We ran AM05 on CaZr$_{4}$Zn$_{5}$ [P4/mmm, No. 123] (remark: doubtful: it includes the strain energy of another functional's geometry) and found that its heat of formation is -0.22 eV per atom.
When Ti$_{6}$GeSi$_{2}$ [P$\bar{6}$2m, No. 189] is calculated with rVV10 (remark: doubtful: it includes the strain energy of another functional's geometry), the heat of formation is -0.56 eV per atom.
We ran HSE06 on Nb$_{3}$GaN [Cmcm, No. 63] and found that its heat of formation is -0.82 eV per atom.
When Nb$_{4}$AuAlC$_{2}$ [P$\bar{6}$m2, No. 187] is calculated with HSE06 (remark: doubtful: it includes the strain energy of another functional's geometry), the heat of formation is -0.60 eV per atom.